compound, symmetry, case, functional, hole effective mass m_h* harmonically averaged over directions [m_0]
Mg2GeSnO6, "Cc, no. 9", "biaxial ε_∥ = +1%, (100) plane", r2SCAN+D3(BJ), 5.075